Calculated properties

Calculations on Ti₃Mo₂Al (space group P4/mmm) with GGA-PBEsol yield a density of states within about 0.2 eV of the Fermi level of 1.013 states/eV per atom. With LDA, we obtain for L12-ordered Fe₃Pt (+4.5% uniaxial strain along [110]) (remark: doubtful: the cells may differ in a second way, such as a distortion that only some of them made, so their differences needn't come from the stated change) a density of states within about 0.2 eV of the Fermi level of 1.121 states/eV per atom. Calculations on Cd₅Se₄Te (space group I4/mmm) with WC yield a density of states within about 0.2 eV of the Fermi level of 0.306 states/eV per atom. Calculations on CSi₄ (space group Imm2) with GGA-PBEsol yield a density of states within about 0.2 eV of the Fermi level of 0.069 states/eV per atom. Calculations on InAl₂N₂As (space group P3m1) (on the lattice of InAl2N2P) with HSE06 yield a density of states within about 0.2 eV of the Fermi level of 0.063 states/eV per atom. Calculations on Mo₂S₃ (space group P2₁/m) (+0.75% biaxial strain in the (001) plane) with GFN1-xTB (tight binding) (remark: doubtful: it relaxed to a cell whose proportions differ from the given one's by over 8%) yield a density of states within about 0.2 eV of the Fermi level of 0.276 states/eV per atom, an energy relative to the unstrained cell of 0.995 meV/atom and a mean in-plane stress, positive in tension of 1.144 GPa. Calculations on CdZr₃O (space group Cmcm) with GGA-PBEsol yield a density of states within about 0.2 eV of the Fermi level of 0.689 states/eV per atom, a shear modulus (Hill average) of 64.26 GPa, a Young's modulus (Hill average) of 166.1 GPa, a Poisson's ratio (Hill average) of 0.292, a longitudinal speed of sound in a polycrystal of 5.388 km/s and a transverse speed of sound in a polycrystal of 2.920 km/s. With HSE06, we obtain for Ca2PdCuP2 (space group P-6m2) (-1% biaxial strain in the (0001) plane) a density of states within about 0.2 eV of the Fermi level of 0.131 states/eV per atom. Calculations on Bi-IV (-3% uniaxial strain along [010], other dimensions held) with HSE06 yield a density of states within about 0.2 eV of the Fermi level of 0.478 states/eV per atom and a uniaxial stress, positive in tension of -2.188 GPa. With LDA, we obtain for Ta2PtSi2 (space group Immm) a density of states within about 0.2 eV of the Fermi level of 0.312 states/eV per atom. Calculations on ZrHf₄Co (space group P4/mmm) with GGA-PBEsol yield a density of states within about 0.2 eV of the Fermi level of 1.028 states/eV per atom. With PBEsol+SOC, we obtain for Mn3Co (space group P63/mmc) (at 2 GPa) a density of states within about 0.2 eV of the Fermi level of 1.129 states/eV per atom. With GGA-PBEsol, we obtain for Pb₂HgSeTe₂ (space group Imm2) a density of states within about 0.2 eV of the Fermi level of 0.311 states/eV per atom. Calculations on TiRh₄Al₅ (space group P4/mmm) with r²SCAN yield a density of states within about 0.2 eV of the Fermi level of 0.322 states/eV per atom. Calculations on Cu3Au-type PtCu₃ (+3% uniaxial strain along [110], other dimensions held) with GGA-PBEsol yield a density of states within about 0.2 eV of the Fermi level of 0.457 states/eV per atom, an energy relative to the unstrained cell of 8.851 meV/atom and a uniaxial stress, positive in tension of 7.589 GPa. Calculations on Ta3C2 (space group Cmcm) with HSE06 yield a density of states within about 0.2 eV of the Fermi level of 0.318 states/eV per atom.